We ran PBEsol on Cd substituting for Na in CsRbNa2S2 [P4mm] (1 in 8) and found that its substitutional energy is 1.89 eV.
We ran r²SCAN on the (0 0 1) surface plane of calcium manganese germanide (CaMn4Ge6) [I-42m, no. 121] (13.1 Å film) (remark: doubtful) and found that its γ_surf is 0.77 J/m^2.
We ran HSE06 on the (1 0 0) surface plane of cadmium mercury telluride (CdHg4Te5) [Imm2, no. 44] (6.9 Å film) (remark: doubtful: the cells may differ in a second way, such as a distortion that only some of them made, so their differences needn't come from the stated change) and found that its ionization energy is 5.39 eV.
We ran r²SCAN on a substitutional zinc impurity at the gallium site (site 1 of 2) in MnRu4FeGa2 intermetallic [P4/mmm, no. 123] (1 in 8) and found that its substitutional energy is 1.01 eV.
We ran HSE06 on the (0 0 1) surface plane of hafnium cobalt nitride (Hf2CoN2) [I4/mmm, no. 139] (17.4 Å film) and found that its computed Eg is 0.00 eV.
When the (1 1 0) surface plane of Ti4AuIn3 intermetallic [P4/mmm, no. 123] (6.2 Å film) is calculated with LDA, the work function is 4.06 eV.
We ran r²SCAN on a neutral carbon antisite on the nitrogen site in nickel carbodiimide (NiCN2) [Cmcm, no. 63] (32-atom cell, from the pure elements) (remark: doubtful: it includes the strain energy of another functional's geometry) and found that its defect formation enthalpy ΔHf is 2.46 eV.
We ran HSEsol on SnGeBi4Se8 [Cm, no. 8] and found that its computed lowest direct bandgap is 0.225 eV.
We ran HSE12s on the (1 0 0) surface plane of orthorhombic gersdorffite (nickel sulfarsenide) (11.2 Å film) and found that its DOS near EF (about ±0.2 eV) is 0.197 states/eV per atom.
When the (001) surface of ZrPtSi2 [Cmcm] (5.9 Å film) is calculated with HSE06, the DOS near EF (about ±0.2 eV) is 0.561 states/eV per atom.
We ran BEEF-vdW on neutral interstitial copper in NbTeBr3 [P2/c, no. 13] (40-atom cell) (remark: doubtful: the moment doesn't fit the electron count, so bands are partly filled on this k-mesh) and found that its total spin magnetic moment of the cell is 0.765 Bohr magnetons and its highest spin moment of any atom is 0.421 Bohr magnetons.
When a neutral vacant silicon site (site 7 of 7) in Si7Ge3Sn4 [P1, no. 1] (28-atom cell) is calculated with PBEsol, the computed occupied-unoccupied gap is 0.000 eV.